Calculated properties

scalar-relativistic r2SCAN run on an isolated pair of neutral As and W atoms, lowest electronic state found, classical scattering by the repulsive part of the potential, W striking As at rest, by laboratory energy (remark: not checked against measurements) finished: Sn(E = 345 eV) = 669 eV Å², Sn(E = 1036 eV) = 1280 eV Å², Sn(E = 3454 eV) = 2410 eV Å², Sn(E = 10361 eV) = 4060 eV Å²
vdW-DF2 run on SiH2Cl2 adsorbed on the clean β-Mo2N(001) surface, coverage 0.69 per nm², reacted: split into SiH (on Mo), H (on Mo) and 2 × Cl (on Mo), 1 Si-H and 2 Si-Cl bonds opened (remark: the same calculation in r2SCAN+rVV10 missed its lab check; the surface is metastable, as it has a lower form; other products may be lower) finished: reactive adsorption energy from the gas (negative if exothermic) = -3.14 eV
r2SCAN+rVV10 with PBEsol's Born charges and ε∞ run on Hf-alloyed BaTiO3 perovskite with 3 Hf on the Ti sublattice per 8 formula units, one quasi-random cell, stress-free, space group Cm, pseudocubic axes a ≤ b ≤ c, single domain at 0 K and fixed strain (remark: this method missed its lab check; the cell is polar, so this may be a frozen ferroelectric's response) finished: average static dielectric constant = 40.9, static dielectric constant ε0 in the a direction = 43.8, εb(0) = 39.5, c-axis static dielectric constant = 39.5
rev-vdW-DF2 on r2SCAN+rVV10 geometries run on one Cu atom on free-standing single-layer h-BN with a one-ring hole of six atoms, mono-H-terminated at its 6 rim atoms (remark: the same calculation in r2SCAN+rVV10 missed its lab check) finished: adsorption energy at the most stable site, relative to the isolated atom (positive = bound) = 0.41 eV, transition-state energy for penetration relative to the free atom = 0.14 eV, most favorable site energy, adatom on the perfect sheet as reference = -0.06 eV, ETS for penetration vs. adatom on the pristine sheet = 0.49 eV
HSE06 hybrid DFT run on near-interface regular Al–O bond, a-Al2O3 on a-InGaZn4O7, 0.9 Å into the amorphous Al2O3 from interface 1, total charge 0, reaction: Al-O + H2 → Al-H + H-O (remark: one path at one site in one model; not checked against measurements) finished: ΔETS vs. neutral site + H2(g) = 2.03 eV, final-state energy on the reaction path, measured from the unreacted neutral site and isolated H2 = 1.57 eV
r2SCAN+rVV10 run on hydroxylated (101) surface of α-cristobalite SiO2, 4.9 OH nm⁻², all single silanols, reaction O-H* + ZrCp(NMe2)3 → O-Zr(C5H5)(NMe2)2* + HNMe2 (first ligand exchange), 1.63 nm² supercell (remark: not checked against measurements) finished: E_ads before reaction (negative = bound) = -1.15 eV, energy change on going from the separated reactants to the separated products = -1.53 eV, reaction energy for the lowest-energy site found, between separated reactants and separated products = -1.83 eV, ΔE_rxn from the separated reactants to the adsorbed products, prior to desorption = -1.50 eV, product desorption energy = -0.03 eV
ωB97M-V/SMD//B3LYP-D4 run on aqueous Si-Si cleavage reaction between HF and the SiH(SiH3)(OH)-SiH3 cluster model of silicon, microsolvated by 3 extra waters, 1 mol/L etchant, associative route (remark: this method missed its lab check) finished: free energy of activation ΔG_act (25 °C, max. rise from reactants or any prior minimum) = 84.7 kJ/mol, log10 of the per-bond transition state theory rate in s⁻¹ at 25 °C in 1 M etchant = -2.1, log k2 (Eyring, per bond, k2 in M⁻¹ s⁻¹, 25 °C, infinite dilution) = -2.1
RPBE run on cobalt metal (space group Fm-3m), B–vacancy complex, FM, B coordinated by 12 Co finished: QTAIM atomic charge q(B) = -0.41 e, volume of the B atom's Bader basin = 10.0 Å3, local magnetic moment on B = 0.10 μB, change in total magnetic moment relative to the perfect crystal = -3.2 μB
dielectric-dependent range-separated hybrid r2SCAN run on free-standing InSe monolayer with P at the In site (remark: a charge is only barely stable) finished: stable charge state at midgap Fermi level = 0.00 e, highest stable charge state = 2 e, most negative stable charge state = -2 e
r2SCAN+rVV10//rev-vdW-DF2 run on the reaction SiBrI2* → SiI2* + Br* on Si-terminated C54-TiSi2(111) (remark: the same calculation in rev-vdW-DF2 missed its lab check) finished: forward barrier Ea,fwd, referenced to the adsorbed reactant = 0.17 eV
ωB97M-V//ωB97X-D3(BJ) run on gas-phase dissociation GaMe(OSiH3) → Ga(OSiH3) + CH3 (remark: not checked against measurements) finished: bond strength (BDE, 0 K) = 0.74 eV
HSE06 on r2SCAN geometries run on amorphous In-Zn oxide (In:Zn = 1:5), H atom (of a hydroxyl; nearest O at 0.977 and 1.93 Å; its O has Zn at 1.99 Å (which has 4 O), Zn at 2.00 Å (4 O), Zn at 2.08 Å (4 O)) at interstitial H (charge +1; as a hydroxyl; nearest metals Zn at 2.5 Å, Zn at 2.5 Å, Zn at 2.5 Å, Zn at 2.6 Å and Zn at 2.7 Å) (remark: such values missed their lab check, which had only other elements; a learned potential made the glass) finished: ²H quadrupole coupling C_Q (eQV_zz/h) = 0.257 MHz, quadrupolar asymmetry = 0.02
HSE06 hybrid DFT run on alpha-Al2O3 (space group R-3c), Si on Al's site, charge 0, spin 1/2, about C3 symmetry, nucleus: Al with 6 O at 1.85 to 1.97 Å, 3.14 Å from the atom with the most spin, mean of 3 alike (remark: this charge is never the stable one; the isotropic part lacks core polarization) finished: smallest-magnitude principal value of the ²⁷Al hyperfine tensor = 6.24 MHz, ²⁷Al principal hyperfine constant Aii (middle in magnitude) = 6.73 MHz, aluminum-27 A-tensor principal value with the largest magnitude = 8.21 MHz
r2SCAN + T-matrix and Boltzmann transport run on cubic boron monoarsenide, N_As center, 1×10²⁰ defects per cm³ in the -1 charge state, 1 unpaired spin each, N displaced from the lattice site, without phonon-carrier scattering (remark: this method missed its lab check on dopants that give free carriers; leaves out scattering by the defect's spin or reorientation) finished: κL (300 K, boundary MFP 20 nm) = 17.9 W m⁻¹ K⁻¹, κL (300 K, boundary MFP 100 nm) = 44.5 W m⁻¹ K⁻¹, κL (300 K, boundary MFP 1000 nm) = 82.8 W m⁻¹ K⁻¹
r2SCAN ΔSCF on r2SCAN+rVV10 geometries run on clean Ru(0001), C atom (bonded to 2 O and C, and to Ru of the surface) of intact adsorbed CF3COOH, areal coverage of 0.99 per square nanometer (remark: not checked against measurements) finished: ΔBE(C 1s) vs. C bonded to 2 O and C in CF3COOH(g) after adding Φ of the adsorbate-free surface = -5.12 eV, C 1s BE shift due to initial-state effects (reference: C attached to 2 O and one other C in an isolated CF3COOH molecule, after addition of the work function of the surface without adsorbate) = -1.05 eV, screening contribution to the C 1s binding energy shift with respect to C bound to 2 O and C in gaseous CF3COOH (adsorbate-free surface work function added) = -4.07 eV
RPBE//PBE0-D3(BJ) run on the gas-phase reaction Al(CH3CH(CH2)CH3)2Cp → Al(CH3CH(CH2)CH3)Cp + CH3CH(CH2)CH3 (remark: not checked against measurements) finished: 298 K enthalpy of reaction = 239.7 kJ/mol